Simulation summary

Cs2AgBiIBr5 (I4mm) | DFT (PBEsol) | volume: 36 Å³/atom
Pb₂HfTiO₆ (Fm3̄m, no. 225), -2.25% biaxial strain in the (001) plane | DFT (PBEsol) | calculated direct band gap: 2.303 eV
In₄Ga₂P₃Sb₃ (Cm, no. 8) | LAK | volume: 30 Å³/atom
In4P2AsSb (Cm) | r2SCAN meta-GGA (remark: doubtful: it includes the strain energy of another functional's geometry) | formation enthalpy: -0.3 eV atom⁻¹